Formula	Symmetry	Case	Theory	Remark	Result
Sc₃As₂S	C2/m	-	HSE12s	-	volume 19 Å³/atom
Ru3Co2Ni2	Cm	(010) surface, 5.1 Å film	DFT-PBEsol	-	net magnetic moment 0.5 μB/atom
NaAsS2	C2/c	(001) surface, 5.5 Å film	DFT-HSE06	-	ionization energy 5.7 eV
Sn₄Ge₄Se₅Te₃	Pm	-	TPSS	-	mean electron effective mass 0.22 m_e
Na₂MnSnO₄	P2/m	Fe substitutional on Mn (Fe_Mn), 1 in 4	DFT-PBEsol	-	lattice constant a 5.530 Å; lattice constant b 3.166 Å; lattice constant c 5.717 Å; mean distance from the doped site to its 6 nearest neighbours 2.148 Å; change in volume per atom -0.485 %
BaMg₅Al₂	Immm	Si substitutional on Al (Si_Al), 1 in 16	DFT-HSE06	-	density of states within about 0.4 eV of the Fermi level 0.349 states/eV per atom
CaY₂Cu	P4/mmm	(110) face, 4.9 Å film	DFT-HSE06	-	work function 2.9 eV
Ag₂TeS	Cmc2₁	(110) face, 4.1 Å film	DFT-PBEsol	-	surface energy 0.3 J/m2
Ca₂Pd₃	Cmce	(110) face, 7.0 Å film	DFT-HSE06	-	work function 3.5 eV
HfNi2Ga	Fm-3m	(110) surface, 4.2 Å film	SevenNet-l3i5 (machine-learned potential)	-	surface energy 1.3 J/m2
Sn₂Ge₅Si₉	P1	neutral vacant Si site (Va_Si) (site 2 of 9), 32-atom cell	DFT-r2SCAN	-	mean outward shift of the defect site's first shell of neighbours -0.402 Å; largest shift of a host atom 1.564 Å
Ga₂GeO₅	Pnnm	-	DFT-PBEsol	-	formation energy -1.9 eV/atom
2H-WTe₂	P6₃/mmc	Sn substitutional on W (Sn_W), 1 in 8	DFT-HSE06	-	calculated gap between filled and empty levels 0.000 eV
Sc₅GeSe₅	C2/m	(100) face, 5.7 Å film	PET-OMat-S (machine-learned potential)	-	surface energy 1.2 J/m2
In3AlP3As	Pmm2	neutral Al vacancy, 32-atom cell	DFT-r2SCAN	doubtful: the moment doesn't fit the electron count, so bands are partly filled on this k-mesh	net spin moment of the cell 1.889 μB; largest spin moment on one atom 0.379 μB
Sr₃CaPd₄Cu₂Ge₆	Cm	-	vdW-DF2	doubtful: it includes the strain energy of another functional's geometry	energy of mixing from Ca2Pd2CuGe3 and Sr2Pd2CuGe3 in the Amm2 structure 0.771 meV/atom
Sr₂Ni₃	Immm	-	PET-OMat-S (machine-learned potential)	without LO-TO splitting	highest zone-center phonon frequency 223 cm-1
CaSn₂Te₃	Immm	(100) face, 11.2 Å film	HSE03	-	calculated band gap 0.5 eV
Rh₂B	Pnnm	(001) face, 9.4 Å film	HISS+SOC	-	work function 5.0 eV
La4Sn3	I-43d	neutral La vacancy, 28-atom cell	DFT-PBEsol	-	density of states within about 0.4 eV of the Fermi level 0.809 states/eV per atom
Hf2SiGeO8	I-4m2	-	DD-r2SCANH	-	calculated band gap 8.1 eV
FeCu₂Al₄	I4/mmm	(101) face, 7.6 Å film	PET-OMAD-S (machine-learned potential)	-	surface energy 1.6 J/m2
BaGe₇P₁₂	R3̄	-	DFT-PBEsol	doubtful	static dielectric constant 19
Ca2Pd3Zn	R-3m	Sr substituting for Ca, 1 in 8	DFT-PBEsol	-	density of states within about 0.4 eV of the Fermi level 0.340 states/eV per atom